Computed values

Task: estimate the PBEsol result for LiPt₄PBi₂ (space group No. 123).
Answer: density of electronic states g(E) within roughly 0.2 eV on either side of the Fermi level 0.536 states/eV per atom

Task: estimate the r2SCAN+D3(BJ) result for HfTiSe₂Te₂ (space group No. 156) ((0001) biaxial strain, ε∥ = -1.5%, ε⊥ = 0).
Answer: mean nearest-neighbor separation 2.664 angstrom, smallest first-neighbour distance of selenium 2.542 angstrom and longest Se–X distance (X = first-shell neighbor) 2.628 angstrom

Task: estimate the optB86b-vdW result for KScZr₂O₆ (space group No. 25) (remark: doubtful).
Answer: hole effective mass (harmonic mean over directions) 1.984 m0

Q: What does PBEsol give for Ag₂MgHgAs₂S₆ (space group No. 1)?
A: The hole effective mass (harmonic mean over directions) is 0.877 m0.

Task: estimate the GFN1-xTB (tight binding) result for GaAl₄PAs₄ (space group No. 160).
Answer: C44 26.14 GPa, νH 0.299, calculated Vickers hardness (empirical relation) 4.579 GPa, longitudinal acoustic velocity (polycrystalline average) 5.251 km s⁻¹, isotropic aggregate VS 2.811 km s⁻¹ and Debye temperature derived from elastic moduli 333.6 K

Q: What does r2SCAN give for Ga₄Al₂P₅As (space group No. 25) (-1% uniaxial strain parallel to [010])?
A: The average electron effective mass is 0.39 m0.

Task: estimate the rSCAN result for ordered Hf₀.₅Ti₀.₅B (space group No. 26) (+2% uniaxial deformation along [100], cell otherwise fixed).
Answer: computed E_gap 0.0 eV

Task: estimate the RPBE result for antifluorite Li₂Te.
Answer: computed Eg^dir 3.346 eV